Computed values

Compound; Symmetry; Case; Method; Remark; Result
gaseous ZnC7H15NS2, the monomer of Zn2(S2CNEt2)2(Et)2; -; from the crystal with space group P21/c, 2 formula units per primitive cell; rev-vdW-DF2; -; lowest vibrational frequency in the harmonic approximation 17 cm^-1
titanium carbosilicide; No. 194; Zn_i migration; PBEsol on r²SCAN geometries; not checked against measurements; "activation energy for migration within the (001) plane 0.19 eV; upper-bound activation energy for migration in three dimensions 7.32 eV; transition-state solution energy of Zn, highest saddle, vs. elemental bulk Zn 1.47 eV"
amorphous In2O3; -; "In atom (neighbours O at 1.99, 2.08, 2.11, 2.23 and 2.36 Å; nearest metal In at 3.24 Å; 2.27 Å from the defect) at an O vacancy (charge +2; the missing O was bonded to 3 In; nearest metals In at 2.3 Å, In at 2.3 Å, In at 2.6 Å, In at 3.0 Å and In at 3.5 Å)"; HSE06 ΔSCF on r²SCAN geometries; "not checked against measurements; a learned potential made the glass; includes a lasting rearrangement of the glass; without the cell's charged background, about 0.2 eV higher per unit of positive charge"; ΔEB(In 3d) with respect to the pristine-film In average 0.18 eV
tantalum(III) nitride; No. 189; B_i migration, at rest B takes a site of N and pushes that atom out; PBEsol on rescaled r²SCAN geometries; not checked against measurements; "activation energy for migration along [001] neglecting zero-point energy 2.98 eV; energy barrier for [001] diffusion with zero-point vibrational energy from r2SCAN 2.96 eV"
(001)-oriented polar orthorhombic ZrO2 (space group Pca2_1) between short-circuited oxygen-terminated RuO2(100) electrodes; -; 8 cation planes thick, rutile RuO2 strained to fit the film, abrupt single-domain model, polarization counted from cubic fluorite, polarized from bottom to top, with one O moved from the film's outermost layer into the electrode at the top interface, one per 80 Å², neutral cell; LDA on r²SCAN+rVV10 geometries; "the same calculation in r2SCAN+rVV10 missed its lab check; an electrode reconstructed; an energy is sensitive to spin; the film's middle turned into the tetragonal phase"; total-energy change for uptake of that oxygen atom by the electrode 4.29 eV
[Ba(H2O)9]²⁺ + HO2⁻ = [Ba(HO2)(H2O)8]⁺ + H2O (aqueous); -; ligand, in any protonation state: peroxide; ωB97M-V/SMD//B3LYP-D4 with no outer waters; "this method missed its lab check; the method's mean absolute error on like measurements is 9.3 log units"; "lg K for complex formation at 25 °C 4.5; standard Gibbs free energy of reaction at 25 °C -25.9 kJ/mol"
adatom of phosphorus on the PtSi(011) surface terminated by silicon atoms; -; axes b < a < c, 1.3 P atoms/nm², most stable site; RPBE on rescaled rev-vdW-DF2 geometries; the same calculation in rev-vdW-DF2 missed its lab check on pure metals; reaction energy ΔE of PH3(g) → P(ads) + 3/2 H2(g) (ΔE < 0 exothermic) 0.02 eV
zircon-type hafnium(IV) silicate; -; nearest-neighbor F_O–P_Si pair, charge -1, spin 1/2, about C1 symmetry, nucleus: O with 1 Si at 1.66 Å and 2 Hf at 2.11 to 2.12 Å, 2.71 Å from the atom with the most spin; HSE06; this charge is never the stable one; "isotropic hyperfine parameter a for ¹⁷O -15.3 MHz; ¹⁷O anisotropic hfi parameter (A∥ − a)/2 -1.82 MHz; oxygen-17 quadrupole coupling constant (QCC) -2.44 MHz; EFG asymmetry parameter η 0.48; Voronoi spin population of the atom 0.012 electrons; s contribution to the site's PAW-sphere spin magnetisation 0.002 electrons"
gaseous N2F4; -; name: tetrafluorohydrazine; G0W0@ωB97X-D3(BJ)//ωB97X-D3(BJ); not checked against measurements; "BE of occupied level 8 (levels counted from the highest, degeneracies grouped) 21.2 eV; BE of occupied level 9 (levels counted from the highest, degeneracies grouped) 21.8 eV; BE of occupied level 10 (levels counted from the highest, degeneracies grouped) 25.4 eV; BE of occupied level 11 (levels counted from the highest, degeneracies grouped) 30.3 eV; BE of occupied level 12 (levels counted from the highest, degeneracies grouped) 39.2 eV; BE of occupied level 14 (levels counted from the highest, degeneracies grouped) 41.1 eV"
SiH3SiH2SiH2 adsorbed on Co/Si-terminated CoSi(100) precovered with 8.5 Cl per nm²; -; 1.17 nm² cell; optB88-vdW//rev-vdW-DF2; "the same calculation in rev-vdW-DF2 missed its lab check on clean surfaces; the surface itself rearranges; the layer rearranges into a higher form than its reference, and a lower one may exist; an adsorbate has partly split; an adsorbed state may be short-lived; the clean surface was searched harder than the layer"; change in adsorption energy relative to the clean surface (positive = weaker binding) 3.46 eV
a-CaMgSi2O6; -; reaction Ca-O + HF → Ca-F + H-O of one molecule with one Ca-O bond, at one 2.36 Å bond picked as typical, with the attacked Ca bonded to 6 O, and the leaving O to 1 Si, 1 Mg and 1 Ca at angles of 104° and 129° to the bond; rev-vdW-DF2 on r²SCAN+rVV10 geometries; "barely checked against measurements; a learned potential made the glass; other bonds change too; probably about 0.2 eV too low, to judge by coupled cluster on molecules; the search is unsure in glasses with a metal; the attacked bond doesn't fully break"; "transition-state energy relative to the gas-phase molecule and pristine glass 0.28 eV; activation energy Ea from the lowest-energy pre-reaction state at the bond 0.78 eV"
single Co adatom on the Co/Ru(0001) surface alloy with 25% Co in the top layer; -; -; transition-state theory on RPBE with PBEsol's prefactor; "not checked against measurements; the added element's arrangement is assumed"; "rate constant k_hop(25 °C) per path, easiest direction 1.4e+07 s⁻¹; rate constant k_hop(100 °C) per path, easiest direction 1.6e+08 s⁻¹; rate constant k_hop(250 °C) per path, easiest direction 2.8e+09 s⁻¹"
the reaction Si2H6* → SiH3SiH2* + H* on Si-terminated CoSi2(111) precovered with 1.3 iPr-amd per nm²; -; 1.49 nm² cell, iPr-amd: N,N'-diisopropylacetamidinate; RPBE//rev-vdW-DF2; -; "reverse activation barrier from the separately adsorbed products 1.54 eV; ETS − E(gas-phase reactant) 1.84 eV"
H loss from adsorbed N2H4 to give NH2NH* and H* on Rh(211) after preadsorption of 1.7 C5H5 per nm²; -; 1.78 nm² cell; RPBE//rev-vdW-DF2; "not checked against measurements; the search may have missed a lower arrangement of the layer"; surface reaction energy ΔE, each adsorbate in its own cell -0.50 eV
an extra Zn atom in amorphous Ni55W45; -; relaxed from the largest voids, mean over sites; r2SCAN; a learned potential made the glass; "Bader charge of Zn at the saddle point of the lowest-barrier hop -0.02 e; Bader volume of Zn at the transition state of the easiest hop 11.6 Å3; Zn magmom at the transition state of the easiest hop 0 μB; d_min(Zn–X), X = any atom, at the lowest-energy-barrier saddle point 2.25 Å"
an O vacancy with added H near the interface of amorphous ZrO2 on amorphous Al2O3; -; 1.8 Å into the amorphous ZrO2 from interface 1; HSE06; "one site in one model; the passivant doesn't stay bonded at the defect; its depth differs with its charge; this method missed its lab check"; A_iso(91Zr) of the atom with the highest spin population, q = +2 -41.0 MHz
iridium(IV) oxide; No. 136; titanium diffusion by exchange with a vacancy, on Ir's site, paired with a vacancy of Ir; r2SCAN; -; "net Bader charge of the Ti atom in the transition state 2.30 e; m_Ti at the TS 0 μB; saddle-point relaxation volume 3.8 Å3; nearest titanium-oxygen distance at the transition state 1.76 Å"
IrAl intermetallic; No. 221; Ti randomly substituted for Al, 11.8 per 100 lattice sites, or 24% of the Al sites; PBEsol; a cell changed shape, which a film might not allow; "typical nearest-neighbour Ti–Ti separation 3.01 Å; typical shortest Ti–Al distance for each Ti atom 2.91 Å; typical shortest Ti–Ir distance for each Ti atom 2.61 Å; typical nearest-neighbour Al–Al separation 2.91 Å; typical shortest Al–Ir distance for each Al atom 2.60 Å; typical nearest-neighbour Ir–Ir separation 2.91 Å"
NH2- and NH-covered beta-phase Si3N4(0001) (6.0 and 6.0 per nm², respectively); -; "C atom (in a molecule with no bond to the surface; bonded to 3 H and C) of intact adsorbed Si(nPr)(OMe)3, coverage 0.67 per nm²"; HSE06 ΔSCF on r²SCAN+rVV10 geometries; its lab check passed, but had no case like this; C 1s BE (vs. E_vac of the adsorbate-free surface, one-point calibration to experiment) 289.38 eV
reaction CuCl* → Cu* + Cl* on Al-terminated θ-CuAl2(001) precovered with 19.2 H per nm²; -; 1.46 nm² cell; rev-vdW-DF2; "the barrier may be too high, as the path starts above the reactants' lowest state; the saddle has no imaginary mode on a rigid slab; the surface itself rearranges; the layer rearranges into a higher form than its reference, and a lower one may exist; the saddle is mainly another motion than the bond's breaking"; "Cu–Cl distance in the transition state, breaking bond 3.27 Å; net Bader charge of the adsorbate at the transition state -1.19 e; ΔE_ZPE‡ for the forward reaction 0.00 eV"
niobium disilicide; No. 180; substrate-free layer, 0.78 nm thick, parallel to the (10-11) plane, 20 atomic layers, both faces Si-terminated and cut 0.67 Å above the next Si layer, 300 K, current along [1-210], by projection on atomic spheres; r2SCAN; partly reconstructed from the ideal cut; "G_layer/G_total (ballistic, layer 19 from the top, Si) 2.5 %; G_layer/G_total (ballistic, layer 20 from the top, Si) 1.2 %"
dizinc stannate; No. 91; Ar_i center; DD-RSH-CAM; the guest may have taken a host atom's site; r_min(Ar–Zn), charge state q = +2 2.57 Å
bare In0.5Ga0.5As(110) slab; -; etch step CH2F2(g) → CH2F (on 1 As) + F (on 1 Ga) (CH2F2 breaking its C-F bond), 1.46 nm² cell; RPBE//r²SCAN+rVV10; "not checked against measurements; the alloy is an ordered stand-in"; "ΔE_ads prior to reaction (< 0 when bound) 0.07 eV; product energy relative to the separated reactants -0.43 eV"
bare amorphous Al2O3; -; etch step CCl4(g) → CCl3 (near the surface, with no covalent bond to it) + Cl (on 1 Al), with the surface's Al-O formed, where the CCl3 is held as a cation (CCl4 breaking its C-Cl bond), 1.11 nm² cell; RPBE//r²SCAN+rVV10; "not checked against measurements; one patch of a glass that a learned potential made"; "activation energy Ea with respect to the adsorbed reactant state 0.43 eV; TS energy relative to isolated reactants 0.70 eV; reverse activation energy -0.03 eV; effective barrier (largest energy rise from an earlier to a later state along the pathway) 0.73 eV"